Compound & Space group & Method & Result \\
\hline
Ba2LaF8 & Immm & DFT-r2SCAN & 5d-projected local density of states at the Fermi level per eV per barium atom 0.017; 5d-projected local density of states at the Fermi level per eV per lanthanum atom 0.013; 4f-projected local density of states at the Fermi level per eV per lanthanum atom 0.013; 2p-projected local density of states at the Fermi level per eV per fluorine atom 0.58 \\
Sr₂AgZrSe₅ & Cmc2₁, #36 & r2SCAN+rVV10 & 4d-projected local density of states at the Fermi level per eV per silver atom 0.39; 4d-projected local density of states at the Fermi level per eV per strontium atom 0.053; 4d-projected local density of states at the Fermi level per eV per zirconium atom 0.19; 4p-projected local density of states at the Fermi level per eV per selenium atom 0.53 \\
CaTi2Sb2O & P4/mmm & DFT-r2SCAN & 3d-projected local density of states at the Fermi level per eV per calcium atom 0.045; 3d-projected local density of states at the Fermi level per eV per titanium atom 0.25; 5s-projected local density of states at the Fermi level per eV per antimony atom 0.005; 5p-projected local density of states at the Fermi level per eV per antimony atom 0.16; 2p-projected local density of states at the Fermi level per eV per oxygen atom 0.019 \\
Sc₅ZrAs₆ & C2/m, #12 & DFT-r2SCAN & 3d-projected local density of states at the Fermi level per eV per scandium atom 0.26; 4d-projected local density of states at the Fermi level per eV per zirconium atom 0.47; 4s-projected local density of states at the Fermi level per eV per arsenic atom 0.001; 4p-projected local density of states at the Fermi level per eV per arsenic atom 0.069 \\
Zr₆PdZn & I4/mmm, #139 & DFT-r2SCAN & 4d-projected local density of states at the Fermi level per eV per zirconium atom 0.60; 4d-projected local density of states at the Fermi level per eV per palladium atom 0.12; 3d-projected local density of states at the Fermi level per eV per zinc atom 0.008 \\
YTi₂In₄ & I4/mmm, #139 & DFT-r2SCAN & 4d-projected local density of states at the Fermi level per eV per yttrium atom 0.54; 3d-projected local density of states at the Fermi level per eV per titanium atom 1.10; 5s-projected local density of states at the Fermi level per eV per indium atom 0.020; 5p-projected local density of states at the Fermi level per eV per indium atom 0.20 \\
TiP₃TeO₁₂ & R3c, #161 & DFT-r2SCAN & 3d-projected local density of states at the Fermi level per eV per titanium atom 0.019; 3p-projected local density of states at the Fermi level per eV per phosphorus atom 0.014; 5s-projected local density of states at the Fermi level per eV per tellurium atom 0.47; 5p-projected local density of states at the Fermi level per eV per tellurium atom 0.018; 2p-projected local density of states at the Fermi level per eV per oxygen atom 0.061 \\
Zr₂Si & Pnma, #62 & DFT-r2SCAN & 4d-projected local density of states at the Fermi level per eV per zirconium atom 0.93; 3p-projected local density of states at the Fermi level per eV per silicon atom 0.18 \\